Calculated properties

crystal & space group & case & theory & remark & result \\
\hline
Ca3AsCl3 & Pm-3m & O on As's site, in the growth that favours it most & r²SCAN+rVV10 with HSE06 band edges & - & defect formation energy at the valence band maximum (q = +1) -0.11 eV \\
CuBeGaSe$_{3}$ & #8 & beryllium-on-gallium antisite defect & r²SCAN with HSE06 band edges & - & (−/0) CTL above the VBM 0.12 eV; (−/0) CTL below the CBM 1.67 eV \\
TlIn3S5 & C2/m & (010) surface, ending in TlIn3S5 over TlIn3S5, from the bulk band edges & HSE06 & - & ionization potential (IP) 6.7 eV \\
stibioclaudetite (SbAsO$_{3}$) & - & oxygen monovacancy, reduced coordinates (0.14, 0.21, 0.57), position 4e & r²SCAN+rVV10 with HSE06 band edges & further charges may be stable & ZPL energy for electron capture by the +2 charge state 2.73 eV; E$_{rel}$ (e⁻ capture at q = +2) 1.73 eV; average phonon energy for electron capture in charge state +2 23 meV; Huang–Rhys factor S (lower bound, electron capture, q = +2) 76.7; classical nonradiative multiphonon (NMP) barrier for electron capture in charge state +2 0.15 eV; emission maximum assuming radiative electron capture by a center of charge +2 1.00 eV \\
wurtzite CdSe & P63mc & Cr on Cd's site & HSE06 & - & ZPL energy for electron capture by the +1 charge state 1.17 eV; E$_{rel}$ (e⁻ capture at q = +1) 0.33 eV; average phonon energy for electron capture in charge state +1 23 meV; Huang–Rhys factor S (lower bound, electron capture, q = +1) 14.7; classical nonradiative multiphonon (NMP) barrier for electron capture in charge state +1 0.53 eV; emission maximum assuming radiative electron capture by a center of charge +1 0.84 eV \\
MgZn$_{2}$O$_{3}$ & #9 & (010) facet, Zn$_{2}$O$_{2}$-terminated, with MgZnO$_{2}$ beneath, from the bulk band edges & r2SCAN & - & ionization potential (IP) 6.5 eV \\
Ag$_{2}$MgGeO$_{4}$ & #82 & lithium replacing magnesium & r²SCAN with HSE06 band edges & further charges may be stable & ZPL energy for electron capture by the 0 charge state 0.97 eV; E$_{rel}$ (e⁻ capture at q = 0) 0.66 eV; average phonon energy for electron capture in charge state 0 57 meV; classical nonradiative multiphonon (NMP) barrier for electron capture in charge state 0 0.03 eV \\
LaRh$_{2}$B$_{2}$C & #139 & (101) facet, terminated by half a plane of La, with Rh beneath & r2SCAN & - & tensile surface stress τ averaged over in-plane directions 1.8 N/m \\